Simulation summary

Formula, Symmetry, System, Functional, Remark, Result
4H-SiC, P63mc, "B on C's site, 4H polytype, charge 0, spin 1/2, on the quasi-cubic site of C, about C1 symmetry, nucleus: C with 4 Si at 1.89 to 1.91 Å, 3.06 Å from the atom with the most spin, mean of 2 alike", r²SCAN on HSE06 geometries, -, atomic spin population (Voronoi partitioning) 0.096 electrons
pristine copper (111) substrate, -, "surface Cu atom (bonded to H and 9 Cu, and to Al of the adsorbate; 0.1 Å above the adsorbate-free surface's top heavy atom) beside intact adsorbed AlHMe2, adsorbed at a surface density of 1.14 × 10¹⁴ per cm²", RPBE ΔSCF on r²SCAN+rVV10 geometries, "its lab check passed, but had no case like this", "Cu 2p3/2 BE (vs. EF, one-point calibration to experiment) 933.16 eV; ΔBE(Cu 2p3/2) vs. the substrate peak 0.35 eV"
amorphous HfO2 with 6.7 OH/nm², -, "H2 adsorbed on a full inhibitor layer of aniline (bound by aniline + OH* → C6H6N* + H2O; 4.2 per nm²), 1.19 nm² surface unit cell", optB88-vdW//r²SCAN+rVV10, r2SCAN+rVV10 missed its lab check on layers' densities and losses; one patch of a glass that a learned potential made, "adsorption energy for molecular (undissociated) adsorption, negative if favourable -0.06 eV"
first transition state in the aqueous cleavage of the Si-Si bond of Si(OH)3-SiH3 (a cluster model of silicon) by F⁻, -, "4 further explicit waters, etchant at 1 mol/L, associative path; at this point: Si-F forms", B3LYP-D4/C-PCM, -, "distance between the central Si and the leaving Si 2.329 Å; imaginary frequency (absolute value) 128 cm^-1; forming Si–F bond distance 2.180 Å; ∠(forming bond, bond to LG) 76 deg"
"Ru(0001), with a full layer of H in fcc hollows", -, "F atom (in HF, which has no bond to the surface; bonded to H; donating an H bond to F) of reacted F2 (split into HF (with H from the slab, with no bond to the surface) and F (on Ru)), coverage 0.99 per nm²", r²SCAN on r²SCAN+rVV10 geometries, other products may be lower, Bader atomic charge q(F) in the electronic ground state -0.86 e; Bader charge of F with the core hole (hole charge included) -0.08 e; increase in the adsorbate's Bader electron population with the core hole (an overestimate of the charge transfer) 0.23
beta-Si3N4, P6_3/m, "O in an interstitial position, net spin moment: 1 μB for charge +1, 0 μB for charge 0, metastable defect configuration for charge 0", r²SCAN, from an extrapolated curve; such values missed their lab check, "lattice relaxation energy in charge state +1, starting from the relaxed structure of charge state 0 0.76 eV; HR factor, q = +1, starting at the q = 0 geometry 11"
amorphous SiO2 with 4.1 OH/nm², -, "reaction [C2H3O2]* + Ru(dmpd)2 → dmpd* + [C2H3O2]Ru(dmpd) (Ru(dmpd)2 = bis(2,4-dimethylpentadienyl)ruthenium) at a full inhibitor layer of acetic acid (bound by AcOH + OH* → C2H3O2* + H2O; 3.4 per nm²), supercell area 1.45 nm², p_gas = 10 Pa", transition-state theory on optB88-vdW//r²SCAN+rVV10, "not checked against measurements; a higher saddle may lie on the way; from a constrained structure, not a true saddle; one patch of a glass that a learned potential made; the by-product is still bonded; the slab has a lower form; with estimated vibrations", "log10(r_net / s⁻¹) per site at 150 °C, competing reactions neglected -32.5; log10(r_net / s⁻¹) per site at 250 °C, competing reactions neglected -26.6; log10(r_net / s⁻¹) per site at 350 °C, competing reactions neglected -22.6"
the reaction BBr* → B* + Br* on Mo(110), -, -, harmonic transition-state theory on RPBE//rev-vdW-DF2, -, "decadic logarithm of the forward rate coefficient in s⁻¹ at 200 °C 10.2; decadic logarithm of the forward rate coefficient in s⁻¹ at 300 °C 10.5; decadic logarithm of the forward rate coefficient in s⁻¹ at 400 °C 10.8; log10(k_rev/s⁻¹) at 300 °C, per site at unit coverages 4.5"